the reaction CH3CH2I* → CH2CH2I* + H* on Ir(111) precovered with 2.5 Me-amd per nm² (1.61 nm² cell, Me-amd: N,N'-dimethylacetamidinate) was studied in harmonic transition-state theory on RPBE//rev-vdW-DF2, where its log10 of the site-normalized backward rate constant in s⁻¹ at unit coverages, 300 °C equals 6.0 and its log10(reaction probability per collision from the gas) at 300 °C, site blocking by the layer ignored equals -15.5.

CH3C(CH2)NC(CH2)NC(CH2)CH3 adsorbed on Al/Cu-terminated η2-CuAl(001) (axes b < c < a) was studied in optB88-vdW//rev-vdW-DF2 (remark: the same calculation in rev-vdW-DF2 missed its lab check), where its formation energy relative to CH4(g), NH3(g) and H2(g) equals 6.54 eV.

Within PBEsol on HSE06 geometries, W on Hf's site next to a vacancy of Hf in monoclinic HfO2 in P21/c (charge -3, spin 1/2, about C1 symmetry, nucleus: W with 7 O at 1.81 to 2.31 Å, part of the defect and with the most spin) (remark: transition-metal guests' couplings missed their lab check; the orbital term is left out, and may be large; the isotropic part lacks core polarization) is found to have a dipolar hyperfine constant T(¹⁸³W) (A∥ = A_iso + 2T) of -31.1 MHz.

An O atom (bonded to 2 In and 2 Ga; 3.26 Å from the defect) at an O vacancy holding one H (charge -1; as H on metal; the missing O was bonded to 4 In; nearest metals In at 2.0 Å, In at 2.2 Å, In at 2.4 Å, In at 2.6 Å and Ga at 3.4 Å) in a-InGaO (In:Ga = 2:1) was studied in HSE06 on r²SCAN geometries (remark: such values missed their lab check; a learned potential made the glass; it may ionize in a larger cell; metals trap two of the electrons, and in HSE06 such forms are almost never as stable as charge +1; includes a lasting rearrangement of the glass), where its nuclear quadrupole coupling constant C_Q of ¹⁷O equals -2.13 MHz.

Within TASK, N on O's site near the interface of amorphous Al2O3 on ZnO(11-20) (2.3 angstroms inside the ZnO from interface 1) (remark: one site in one model; the same calculation in HSE06 missed its lab check) is found to have an energy of the +2/0 transition level relative to the valence-band edge of ZnO of 0.29 eV and an energy of the 0/-1 transition level relative to the valence-band edge of ZnO of 0.84 eV.

Within B2GP-PLYP-D3(BJ)//ωB97X-D3(BJ), the gas-phase dissociative electron attachment e⁻ + Sn(OH)(iPr-amd) → Sn(OH) + iPr-amd⁻ (iPr-amd: N,N'-diisopropylacetamidinato) (remark: not checked against measurements) is found to have a 0 K thermochemical threshold energy of 1.79 eV.

Within r²SCAN+rVV10, Hf0.5Zr0.5O2:Y (Pca2₁, 12.5% cation-site substitution, 3.12% of O sites vacant for charge balance) (ε_xx = ε_yy = +2% referred to the polar phase's (001) plane, this phase's own lowest-energy orientation, one SQS realization, Hf14Zr14Y4O62) is found to have an ECN(O) of 3.3 and a mean bond length of oxygen atoms of 2.151 Å.

Within HSE06 on r²SCAN geometries, a Ga atom (bonded to 4 O; 3.89 Å from the defect) at an O vacancy holding two H (charge +2; as one H on metal and a hydroxyl; the missing O was bonded to 3 Ga; nearest metals Ga at 1.9 Å, Ga at 2.2 Å, Ga at 2.3 Å, In at 3.5 Å and Ga at 3.7 Å) in amorphous In-Ga oxide (In:Ga = 1:5) (remark: such values missed their lab check; a learned potential made the glass; the sign means little, as η is near 1) is found to have a NQCC C_Q for Ga-71 of 15.8 MHz.

One impact of a neutral 25 eV Ar atom on α-quartz SiO2(0001) with 9.7 geminal silanols per nm², Cl-substituted at 6.3 OH sites per nm² (0° incidence, aim 0.1 Å from the highest Si atom, line of flight 1.97 Å from Cl at +2.7 Å and 1.32 Å from H at +1.7 Å relative to the top, T_slab = 0 K) was studied in PBEsol on r²SCAN geometries (remark: not checked against measurements; one trajectory, not a mean; too near zero to tell its sign), where its net impact-induced energy change after slab relaxation, counting departed species at rest and taking the unimpacted slab plus free projectile as zero equals 0.32 eV.

Within r²SCAN+rVV10, CH4 adsorption on SH- and H-covered Ge(100)-2×1, one SH and one H per dimer, all SH on the same side of the row (undissociated, 0.78 molecules/nm²) is found to have a net atoms-in-molecules (Bader) charge on the adsorbate of -0.01 e and a ΔE_vac on adsorption of -0.04 eV.

Within RPBE//rev-vdW-DF2, the reaction HCHO* → HCO* + H* on Rh(111) precovered with 1.9 acac per nm² (1.57 nm² cell, acac: acetylacetonate) (remark: not checked against measurements) is found to have a surface reaction energy ΔE, each adsorbate in its own cell of -0.31 eV.

Within PBEsol ΔSCF on HSE06 geometries, an Al atom (bonded to 4 O at 1.72 to 1.87 Å; 2.0 Å from the defect's centre; 0.8 Å into the amorphous Al2O3 from the interface) at an O vacancy (charge +2; 0.6 Å into the amorphous In3GaZn2O8 from the interface) in a stack of amorphous Al2O3 on an amorphous In3GaZn2O8 substrate (remark: atoms' shifts narrowly missed their lab check; one small model of the interface; includes a wider rearrangement of the stack; atoms move off their sites; the frozen core made Al's shifts 12% off in test molecules) is found to have a change in the same atom's Al 2p binding energy on introducing the defect of 1.26 eV, an Al 2p chemical shift due to initial-state effects, relative to the same atom in the defect-free system of 1.23 eV and an Al 2p ΔBE, final-state part (with defect minus without, same atom) of 0.03 eV.

tetragonal P42/nmc ZrO2 with Lu substituting 6.25% of the cation sites and charge-compensating vacancies on 1.56% of the O sites (ε_xx = ε_yy = +2% referred to the polar phase's (111) plane, this phase's own lowest-energy orientation, one SQS realization, Zr30Lu2O63) was studied in r²SCAN+rVV10, where its mean biaxial stress (tension positive) equals 4.2 GPa.

The band of the As-Si stretch of Si bonded to As and three C (one mode per cell) at the reacting site after the step SiMe3(NMe2) → SiMe3* + NMe2* on InAs(110) (bare) (lateral cell size 1.6 nm²) was studied in rev-vdW-DF2 (remark: the product may have lower forms), where its ⟨d⟩ of the stretching bonds equals 2.387 Å.

Within HSE06 on r²SCAN geometries, InGaZnO4:S (R3m, 2.78% substitution on the O site, [S] = 1.4×10²¹ cm⁻³) (Ga and Zn separated into different layers, periodic neutral dopants, 1Ga+3Zn neighbor site, undoped r2SCAN lattice parameters, site sym. m, w/o SOC) (remark: not checked against measurements; another form is close in energy, and other methods may prefer it) is found to have a conduction band velocity renormalization v/v_undoped at the nominal Fermi level for one electron per dopant (corrected for Brillouin-zone folding) of 1, a Bloch spectral weight of the unfolded CB where E_F would lie if each dopant donated one electron of 97 %, a S character of the conduction band at the Fermi level corresponding to one electron per dopant of 1.5 % and a percentage contribution of the replaced atom to the undoped conduction band, at the level it would fill to if each dopant gave one electron of 1.2 %.

HCOOH on Cl/Ru(0001) at an Cl precoverage of 5.9 atoms/nm² (simulation cell of 1.02 nm² in the surface plane) was studied in rev-vdW-DF2 (remark: this method missed its lab check on clean surfaces), where its adsorption energy ΔE_ads (exothermic negative) equals -0.84 eV and its ΔE_ads relative to the clean surface (positive = weaker adsorption) equals 0.00 eV.

Within B3LYP-D4/C-PCM with 12 explicit outer waters, [Sn(C2H6O7P2)(OH)(H2O)]- (solvent: water) (seesaw, singlet, ligand bound by 2 phosphoryl O, protonated at alcohol O and phosphoryl O ×2; ligand, in any protonation state: 1-hydroxyethane-1,1-diphosphonate) is found to have an average bond distance between Sn and the phosphoryl O of the ligand of 2.280 Å, a mean Sn–O(hydroxido) bond length of 2.146 Å, a ⟨r(Sn–OH2)⟩ of 2.690 Å, a number of hydrogen bonds donated to outer-sphere water molecules of 3 and a n_HB accepted from outer-shell waters of 9.

Within RPBE on rescaled r²SCAN geometries, migration of the F interstitial in VN in P-6m2 (pathway passes through substitutional F on the N site, with the N atom kicked out) (remark: not checked against measurements; a lower path may have been missed) is found to have a classical energy barrier to three-dimensional migration (no ZPE) of 3.56 eV and a 3D diffusion barrier with r2SCAN zero-point correction of 3.51 eV.

the reaction HCOOH* → HCOO* + H* on Mo(321) precovered with 9.0 CO per nm² (1.11 nm² cell) was studied in harmonic transition-state theory on r²SCAN+rVV10//rev-vdW-DF2 (remark: the same calculation in rev-vdW-DF2 missed its lab check on clean surfaces' barriers; the surface itself rearranges; the layer has a lower arrangement that the search missed; the search may have missed a lower arrangement of the layer), where its log10(k_f/s⁻¹) at 200 °C equals 5.9, its log10(k_f/s⁻¹) at 300 °C equals 7.1 and its log10(k_f/s⁻¹) at 400 °C equals 8.0.

V_O close to the interface in GeO2/Ge(001) model 2 (1.5 Å into the Ge from interface 1, total charge +1, reaction: Ge-H-Ge → Ge-Ge + H on a nearby anion) was studied in r²SCAN + harmonic transition-state theory (remark: one path at one site in one model; the products have a lower arrangement; only H's modes are counted; no tunnelling; not checked against measurements), where its reverse H/D kinetic isotope effect at 125 °C equals 5.0 and its reverse H/D kinetic isotope effect at 400 °C equals 2.7.

An ordered monolayer of the carboxylic acid C11H5F17O2 (R-COOH → RCOO* + H*, R = 1H,1H,2H,2H-perfluorodecyl, H* on a surface anion) on clean (100) facet of MgO (coverage 2.84 molecules nm⁻², 1 per surface cell) was studied in rev-vdW-DF2 (remark: not checked against measurements), where its average reaction energy per adsorbate (uncoated surface and gas as reference, negative = favourable) equals -1.98 eV and its SAM formation energy per area vs the unfunctionalized surface and gas-phase precursor (favorable when negative) equals -5.6 eV/nm².

Within GGA-PBEsol, Cl randomly substituted for Ir in IrAl in Pm-3m (6.1 defects per 100 lattice sites, i.e. 12% of the Ir sublattice) (remark: many defects may have changed form on relaxing; not fully relaxed) is found to have a density of states at the Fermi level of 0.20 states/(eV atom).

the gas-phase reaction Nb((CH3)3CN)(N(CH3)2)3 → Nb((CH3)3CN)(CH3NCH2)(N(CH3)2) + HN(CH3)2 was studied in transition-state theory on r²SCAN-D4//PBE0-D3(BJ) with Lindemann falloff (remark: the same calculation in ωB97M-V missed its lab check on main-group rates; the saddle lies below the separated products), where its log10(k_max / s⁻¹) at 300 °C in 100 Pa N2, with k_max an upper bound on the rate constant equals -1.8.

the O interstitial near the amorphous Al2O3/bixbyite In2O3(001) interface (7.5 Å into the bixbyite In2O3 from interface 1, bonded to 1 In + 2 O at charge +2, bonded to 4 In at charge -2) was studied in HSE (remark: one site in one model; the defect moves or rebonds away from this site; its depth differs with its charge), where its net spin moment, q = -1 equals 1 μB, its shortest bond length of the O atom, to In, charge state -1 equals 2.092 Å, its IAO atomic charge of O for the defect in charge state -1 equals -0.82 e and its max. Hirshfeld spin per atom (O, q = -1) equals 0.61 μB.

Within PBE0-D3(BJ) on r²SCAN+rVV10 geometries, the reaction Hf-O + H2 → Hf-H + H-O of one molecule with one Hf-O bond in a-Hf2Si2O5N2 (for a single Hf–O bond of 2.17 Å chosen as representative, the attacked Hf having 6 O and 1 N nearest neighbours and the leaving O having 1 Si and 2 Hf, at 98° and 121° to the bond) (remark: a learned potential made the glass) is found to have a calculated HOMO–LUMO gap at Γ of the initial molecule-free cell of 5.32 eV and a calculated cell bandgap at the Γ point with the molecule adjacent, prior to reaction of 5.33 eV.

Ni_i in amorphous As2Se3 (averaged over the lowest-energy site in each cell) was studied in PBEsol on r²SCAN geometries (remark: not checked against measurements; a learned potential made the glass; the guest binds to a flaw of the glass in some cells), where its trap level E_t − E_v (2+/+) equals 0.03 eV, its trap level E_t − E_v (+/0) equals 0.17 eV and its trap level E_t − E_v (0/-) equals 0.98 eV.

Within r²SCAN, O interstitial at the As-core 90° Shockley partial dislocation in GaAs in F-43m (Burgers vector 1/6⟨112⟩, line along ⟨110⟩, glide plane (111), core structure: glide set, with the double-period reconstruction, one defect per 16.0 Å of line) is found to have an O nearest-neighbour distance at the dislocation core (q = 0) of 1.75 Å, a Loewdin partial charge of the oxygen atom at the dislocation core, for overall defect charge 0 of -0.71 e, a distance from the dislocation core center to the most stable site, q = 0 of 2.8 Å and an excess Voronoi volume, in the undecorated dislocation core, of the lowest-energy site for defect charge 0 of 3.0 %.

Within r²SCAN with a full core hole, an O atom (neighbours Ga at 1.81 Å (which has 4 O), Ga at 1.85 Å (4 O), Zn at 1.99 Å (4 O)) in a-GaZnO (Ga:Zn = 5:1) (quenched, defect-free, sample ID 2, 1 eV broadening applied, energy calibrant: measured ZnO peak) (remark: such values missed their lab check; a learned potential made the glass) is found to have an O K-edge onset energy (σ = 0.25 Mb) of 532.60 eV, an E_centroid (O K-edge XAS, 528–548 eV) of 538.78 eV, an O K-edge XANES peak energy (peak 1 of 4) of 534.4 eV, an energy of the 2nd of 4 peaks in the O K-edge XANES of 536.9 eV, a position of the 3rd of 4 oxygen K-edge X-ray absorption peaks of 539.2 eV and a photon energy of the 4th of 4 absorption maxima at the oxygen K edge of 542.8 eV.

a bilayer of α-In2Se3-type Al2Se3 (fourfold side down) on α-In2Se3-type Al2Se3 (fourfold side up) in AcBbA AcCbA stacking (site letters run upward through the stack, cations lowercase and anions uppercase) was studied in rev-vdW-DF2 (remark: not checked against measurements; sensitive to the choice of valence shells), where its energy relative to AcBbA BaAcB stacking equals 66.25 meV per unit cell and its vertical distance between the nearest atomic planes of adjacent layers equals 3.897 Å.

perovskite CaTiO3 with 1 Sr for Ca and 1 Hf for Ti in 8 formula units (one quasi-random cell, stress-free, space group P1, pseudocubic axes a ≤ b ≤ c) was studied in DFT-LDA (remark: not checked against measurements; the perovskite cell's tilts and polarity may come from its cation order), where its mean interoctahedral B–X–B bond angle equals 153.4 ° and its greatest deviation of any interaxial angle from 90° equals 1.1 °.

A Na dopant on a Mg site (Na_Mg) in ordered Mg0.25Zn0.75Se in P-43m (chemically ordered alloy, elemental reservoirs (Δμ_i = 0 for all species)) was studied in rev-vdW-DF2 with HSE06 band edges (remark: not checked against measurements), where its formation energy ΔE_f with the Fermi level at the center of the bandgap equals 1.62 eV and its preferred defect charge q with the electron chemical potential at mid-gap equals -1 e.

initially clean m-ZrO2(-111) with an adsorbed HCl density of 1.5 × 10¹⁴ cm⁻² (lateral cell area of 1.33 nm²) was studied in r²SCAN+rVV10, where its vacuum-level shift ΔE_vac from the unmodified surface, with the slab-interior potential as reference equals 0.17 eV.